When Pb on Al's site in GaAl7N8 (Cm) (an ordered alloy, on the 2a site with 4 N neighbours at a mean 1.90 Å) is calculated with DD-RSH-CAM, the distance from the Pb atom to its nearest neighbour, N (charge +1) is 2.10 Å, the displacement of the Pb atom from the lattice site (charge +1) is 0.00 Å, the distance from the Pb atom to its nearest neighbour, N (charge 0) is 2.20 Å, the displacement of the Pb atom from the lattice site (charge 0) is 0.04 Å, the distance from the Pb atom to its nearest neighbour, N (charge -1) is 2.25 Å and the displacement of the Pb atom from the lattice site (charge -1) is 0.12 Å.